First-principles data

* Mn2TeO6 (space group Pbcm, No. 57): r2SCAN+U nearest neighbours (Mn–O) 1.89 Å, nearest neighbours (Te–O) 1.92 Å
* Pu2MgK2Se6 (space group C2/m, No. 12): r2SCAN+rVV10 nearest neighbours (Mg–Se) 2.78 Å, nearest neighbours (Pu–Se) 2.82 Å, nearest neighbours (K–Se) 3.28 Å
* InPtF6 (space group C2/m, No. 12): r2SCAN+rVV10 nearest neighbours (Pt–F) 1.99 Å, nearest neighbours (In–F) 2.00 Å
* RhIrCuGa (space group F-43m): r²SCAN nearest neighbours (Ir–Cu) 2.58 Å, nearest neighbours (Rh–Cu) 2.58 Å, nearest neighbours (Rh–Ga) 2.58 Å